DFT results

Ga3InAs3Sb (space group No. 8) / DFT-r2SCAN / formation energy -0.36 eV per atom
WS2 (tungsten disulphide) (space group No. 194), +3% (0001) biaxial strain, out-of-plane dimension fixed / PBE+D3(BJ) / lowest optical phonon at the zone centre (negative if imaginary) 25.26 cm⁻¹ / mean electronic relative permittivity 11.88 [observed: unstrained WS2 (3R, R3m): electronic permittivity = 6.8 (along c, 77 K, derived from reflectance at 0.83 um, liquid-nitrogen temperature)]